Formula	Symmetry	Method	Result
La6N3SeS2	C2/m, no. 12	r2SCAN meta-GGA	average Bader volume of La 21.5 Å^3; average Bader volume of N 17.7 Å^3; average Bader volume of Se 30.0 Å^3; average Bader volume of S 27.4 Å^3
K2MgRh2O6	R-3, no. 148	r2SCAN meta-GGA	average Bader volume of K 18.2 Å^3; average Bader volume of Mg 4.6 Å^3; average Bader volume of Rh 11.1 Å^3; average Bader volume of O 13.7 Å^3
Ti2SnS4	C2/m, no. 12	r2SCAN meta-GGA	average Bader volume of Ti 9.1 Å^3; average Bader volume of Sn 25.5 Å^3; average Bader volume of S 25.6 Å^3
perovskite calcium metaplumbate	-	r2SCAN meta-GGA	average Bader volume of Ca 11.9 Å^3; average Bader volume of Pb 13.7 Å^3; average Bader volume of O 14.3 Å^3
indium tellurate (In2TeO6)	Pnnm, no. 58	r2SCAN meta-GGA	average Bader volume of In 12.0 Å^3; average Bader volume of Te 8.5 Å^3; average Bader volume of O 14.6 Å^3
ZrTi2C2	R-3m, no. 166	r2SCAN meta-GGA	average Bader volume of Zr 11.5 Å^3; average Bader volume of Ti 13.6 Å^3; average Bader volume of C 14.2 Å^3
AgCuInGaSe4	I-4	r2SCAN+rVV10	average Bader volume of Ag 23.1 Å^3; average Bader volume of Cu 15.3 Å^3; average Bader volume of In 21.0 Å^3; average Bader volume of Ga 14.7 Å^3; average Bader volume of Se 30.1 Å^3
Na2AgPaSe4	P2/m	r2SCAN+rVV10	average Bader volume of Na 9.4 Å^3; average Bader volume of Ag 19.6 Å^3; average Bader volume of Pa 20.0 Å^3; average Bader volume of Se 34.2 Å^3
CoPdPt2	R-3m, no. 166	r2SCAN meta-GGA	average Bader volume of Co 10.4 Å^3; average Bader volume of Pd 14.4 Å^3; average Bader volume of Pt 16.1 Å^3
ordered CaGa2.5Al1.5	P-4m2, no. 115	r2SCAN meta-GGA	average Bader volume of Ca 15.0 Å^3; average Bader volume of Ga 23.6 Å^3; average Bader volume of Al 18.3 Å^3
MnTiO4	P2/c, no. 13	r2SCAN+U	average Bader volume of Mn 6.6 Å^3; average Bader volume of Ti 6.8 Å^3; average Bader volume of O 11.2 Å^3
CaMg3O4	Cmmm, no. 65	r2SCAN meta-GGA	average Bader volume of Ca 10.2 Å^3; average Bader volume of Mg 4.8 Å^3; average Bader volume of O 14.8 Å^3
MgIn8Ga6	R-3	r2SCAN meta-GGA	average Bader volume of Mg 9.3 Å^3; average Bader volume of In 25.6 Å^3; average Bader volume of Ga 24.5 Å^3
Ca3Rh3Zn	Cmcm, no. 63	r2SCAN meta-GGA	average Bader volume of Ca 14.3 Å^3; average Bader volume of Rh 28.1 Å^3; average Bader volume of Zn 19.0 Å^3
V6MnFe5	Immm	r2SCAN meta-GGA	average Bader volume of V 11.0 Å^3; average Bader volume of Mn 14.6 Å^3; average Bader volume of Fe 14.9 Å^3
C3H10Br3NSn	P2_1, no. 4	r2SCAN+rVV10	average Bader volume of N 8.6 Å^3; average Bader volume of H 6.0 Å^3; average Bader volume of Sn 27.7 Å^3; average Bader volume of C 9.5 Å^3; average Bader volume of Br 39.1 Å^3
C11H10Cl2N2O4	P-1	r2SCAN+rVV10	average Bader volume of C 8.6 Å^3; average Bader volume of H 5.3 Å^3; average Bader volume of O 16.7 Å^3; average Bader volume of N 12.7 Å^3; average Bader volume of Cl 29.2 Å^3
MoRh5Ga4	P4/mmm	r2SCAN meta-GGA	average Bader volume of Mo 14.0 Å^3; average Bader volume of Rh 16.1 Å^3; average Bader volume of Ga 10.7 Å^3
trirutile lithium hexafluorogermanate	-	r2SCAN meta-GGA	average Bader volume of Li 2.9 Å^3; average Bader volume of Ge 5.4 Å^3; average Bader volume of F 13.3 Å^3
Na2ZnPd2O6	C2/m, no. 12	r2SCAN meta-GGA	average Bader volume of Na 8.1 Å^3; average Bader volume of Zn 8.9 Å^3; average Bader volume of Pd 11.2 Å^3; average Bader volume of O 13.6 Å^3
CoPd3	P4/mmm	r2SCAN meta-GGA	average Bader volume of Co 10.6 Å^3
V6PtGa	Pm-3, no. 200	r2SCAN meta-GGA	average Bader volume of V 11.6 Å^3; average Bader volume of Pt 22.4 Å^3; average Bader volume of Ga 17.4 Å^3
Nb4Ru5Ir4	I4/m	r2SCAN meta-GGA	average Bader volume of Nb 12.3 Å^3; average Bader volume of Ru 15.3 Å^3; average Bader volume of Ir 17.3 Å^3
ScTi2Rh3	P4/mmm, no. 123	r2SCAN meta-GGA	average Bader volume of Sc 10.6 Å^3; average Bader volume of Ti 9.4 Å^3; average Bader volume of Rh 21.1 Å^3